## 4H-SiC in P63mc, Cl on C's site, on the 2b site with 4 Si neighbours at a mean 1.88 Å, with the pure elements as reservoirs
rev-vdW-DF2 with HSE06 band edges results
remark: not converged with the cell's size; an unsure finite-size correction; not checked against measurements
defect formation enthalpy with the Fermi energy at midgap: 4.70 eV
favoured charge state with the Fermi energy at the middle of the band gap: 3 e

## hcp Ru(0001) / Ti-terminated Mn5Si3-type Ti5Si3(10-10) junction, bottom-to-top order, 17:3 surface-cell match, maximum strain 2.5%, 13° twist between close-packed rows of successive crystals
RPBE results
remark: the same calculation in r2SCAN missed its lab check; an idealized interface
interfacial work of adhesion, Ti5Si3 overlayer on Ru: 4.03 J/m^2

## surface dissociation step C2H5* + * → CH3CH* + H* on Al/Co-terminated CoAl(110)
harmonic transition-state theory on r²SCAN+rVV10//rev-vdW-DF2 results
remark: the same calculation in rev-vdW-DF2 missed its lab check on barriers; the slab's lower magnetic state isn't used
log10 k_f(200 °C) in s⁻¹: 10.5
log10 k_f(300 °C) in s⁻¹: 11.0
log10 k_f(400 °C) in s⁻¹: 11.3
log10 of the reverse reaction rate per site in s⁻¹ at unit coverages and 300 °C: 4.3

## gaseous IrHCl3⁻, singlet, anion of: trichlorohydridoiridium
ωB97M-V//ωB97X-D3(BJ) results
E_el(S = 1) − E_el(S = 0): 0.21 eV

## layer-ordered wurtzite AlN with La on 25% of cation sites, filling one basal plane after the next adjacent one, no applied stress or strain, modeled with an Al36La12N48 cell
DFT (LDA) results
remark: not checked against measurements
cell length a: 3.237 Å
unit-cell dimension along the c axis: 5.427 Å

## thermal ALD of Ir on Ir(111) from Ir(MeCp)(chd), then NH3, then H2, doses: 10 Pa for 2 s then 100 Pa for 10 s then 100 Pa for 10 s, with 5 s purges, chd: 1,3-cyclohexadiene
a mean-field microkinetic model on r²SCAN+rVV10//rev-vdW-DF2 (worse than guessing on published processes) results
remark: this model missed its lab check; the model has no sink for the precursor's carbon, so any that stays limits growth; no sign that the precursor is stable
atomic layer deposition window, upper temperature (scanned 50–400 °C): 400 °C

## palladium silicide in P-62m, no. 189, randomly distributed Si_Pd substitutional defects, 5.8 defects per 100 lattice sites, i.e. 9% of the Pd sublattice, static lattice, directionally averaged
PBEsol + Kubo-Greenwood results
remark: not checked against measurements; part may come from the host's own distortion; many defects may have changed form on relaxing; a cell changed shape, which a film might not allow
ρ_res: 134 micro-ohm cm
residual electrical resistivity normalized by defect concentration: 23 μΩ cm per % of sites

## an extra Ga atom in fluorosilicate glass (SiOF) with 7% F, charge +3, Fermi level at mid-gap, mean over cells' lowest sites
DFT-r2SCAN results
remark: not checked against measurements; the glass is a bond-switching model
E_sol vs. bulk Ga: 7.64 eV
insertion energy relative to an isolated Ga atom: 4.80 eV